{"formula": "Pd3Cu2S", "sg": "P4132", "xc": "r²SCAN", "formation energy [eV/atom]": -0.07}
{"formula": "NaAgMgGeO4", "sg": "Pc", "xc": "r²SCAN", "formation energy [eV/atom]": -1.85}
{"formula": "VZnBiCaO6", "sg": "Ama2", "xc": "r²SCAN", "formation energy [eV/atom]": -2.25}
{"formula": "NiPd3Si4", "sg": "P21/m", "xc": "r²SCAN", "formation energy [eV/atom]": -0.48}
{"formula": "PaAlS4", "sg": "I41/amd", "xc": "r²SCAN", "formation energy [eV/atom]": -1.50}
{"formula": "MnGd6O12", "sg": "R-3", "xc": "r²SCAN", "formation energy [eV/atom]": -3.21}
{"formula": "SnGe2", "sg": "Cmcm", "xc": "r²SCAN", "formation energy [eV/atom]": 0.05}
{"formula": "HfO2", "sg": "Pbca", "xc": "r²SCAN", "formation energy [eV/atom]": -3.79, "observed": "HfO2 (monoclinic, P21/c): formation enthalpy -1113 kJ/mol (298 K)"}
{"formula": "distorted inverse spinel VCuLiO4", "xc": "r2SCAN+U", "formation energy [eV/atom]": -1.97}
{"formula": "Ti3Os5Ge2", "sg": "R-3m", "xc": "r²SCAN", "formation energy [eV/atom]": -0.52}
{"formula": "Zr2Sc2LuCsN6", "sg": "P-3m1", "xc": "GGA-PBEsol", "formation energy [eV/atom]": -1.67}
{"formula": "Al17Zn6NaTe32", "sg": "P-4", "xc": "HSE", "formation energy [eV/atom]": -0.61}
{"formula": "VGaO4", "sg": "C2221", "xc": "r²SCAN", "formation energy [eV/atom]": -2.29}
{"formula": "Ti2CaBaO6", "sg": "C2/c", "xc": "HSE", "formation energy [eV/atom]": -3.24}
{"formula": "Pd2OsTi2", "sg": "I4/mmm", "xc": "r²SCAN", "formation energy [eV/atom]": -0.69}
{"formula": "T2-MgAl2C2", "sg": "P-3m1", "xc": "GGA-PBEsol", "formation energy [eV/atom]": -0.07}
{"formula": "Ti2HfO6", "sg": "I41/amd", "xc": "HSE", "formation energy [eV/atom]": -3.32}
{"formula": "CuIrNi4NbTe2", "sg": "C2/m", "xc": "r²SCAN", "formation energy [eV/atom]": -0.23}
{"formula": "LaCuZn", "sg": "Pnma", "xc": "r²SCAN", "formation energy [eV/atom]": -0.29}
{"formula": "WVAgO6", "sg": "P-1", "xc": "r²SCAN", "formation energy [eV/atom]": -2.05}
{"formula": "InIr2La2", "sg": "P4/mbm", "xc": "r²SCAN", "formation energy [eV/atom]": -0.71}
{"formula": "CoCd2TeO6", "sg": "P21/c", "xc": "r2SCAN+U", "formation energy [eV/atom]": -1.36}
{"formula": "CoZrP", "sg": "P-62m", "xc": "r²SCAN", "formation energy [eV/atom]": -1.05}
{"formula": "Cm2MoO6", "sg": "P212121", "xc": "r2SCAN+U", "formation energy [eV/atom]": -2.95}